DFT results

When Au2InAlS2Se2 [C2] (under biaxial strain of -3% in the (010) plane) is calculated with r2SCAN (remark: doubtful: two programs disagree under PBEsol), the lattice constant b is 12.13 Å, the lattice constant c is 5.515 Å, the shortest distance from Au to its first shell of neighbours is 2.294 Å, the longest distance from Au to its first shell of neighbours is 2.406 Å and the strain normal to the (010) plane is 3.434 %.
When BSeF [R3m] is calculated with LDA, the electron effective mass is 0.38 m_e.
We ran r2SCAN on NaLiTiF6 [P312] and found that its static dielectric constant is 10.0.
We ran SG4 on SrN6 [Fddd] and found that its calculated band gap is 3.68 eV.
When Sc2AsSe [P4/mmm] is calculated with PBEsol (remark: without LO-TO splitting), the highest zone-center phonon is 260 cm-1.
When GaInSSe [R3m] is calculated with r2SCAN (remark: doubtful: the cell's symmetry or starting geometry may have kept it from a lower structure; without LO-TO splitting), the highest zone-center phonon is 236 cm-1.
We ran PBEsol on HgZnSn2Bi4 [I-4] and found that its volume is 35.9 Å³/atom.
We ran PBEsol on ZnRh2In [Fm-3m] and found that its lowest optical phonon at the zone centre (negative if imaginary) is 169.5 cm⁻¹.
In the lab, MgSO4 (Cmcm) shows a refractive index of 1.56 (orthorhombic, at 589 nm, single value). When α-MgSO4 is calculated with G0W0+BSE, the binding energy of the lowest direct exciton is 1.440 eV and the refractive index at 589 nm with excitons is 1.573.
We ran HSE06 on BaSr2Bi2 [P-3m1] (on the lattice of BaSr2Sb2) and found that its lowest optical phonon at the zone centre (negative if imaginary) is 51.63 cm⁻¹.
We ran r2SCAN on MoPd4 [R-3m] (under biaxial strain of +0.75% in the (0001) plane) and found that its strain normal to the (0001) plane is -0.516 %.
We ran LDA on CaBiF5 [C2/c] (remark: doubtful: it includes the strain energy of another functional's geometry) and found that its formation energy is -3.23 eV/atom.
We ran SCAN+rVV10 on BaAg2InSn [I-4m2] and found that its volume is 26.2 Å³/atom.
We ran HSE06 on Al5P4As [R3m] (in the Ga5P4As lattice) and found that its calculated smallest direct gap is 3.122 eV.
We ran MACE-MPA-0 (machine-learned potential) on NaAgC2 [P4/mmm] and found that its bulk modulus is 36 GPa.
When HfPt2Se5Te [Cm] is calculated with r2SCAN+SOC, the electron effective mass is 0.84 m_e.